Computed values

Crystal; System; Method; Remark; C_Q(¹⁷O) [MHz]; Quadrupole asymmetry parameter η
low-density a-InGaZnO4 model with ρ = 5.24 g·cm⁻³; O atom (bonded to 1 In, 2 Ga and 1 Zn at 1.85 to 2.34 Å), melt-quench model no. 3, without defects; r2SCAN meta-GGA; "such values missed their lab check; a learned potential made the glass"; 3.38; 0.61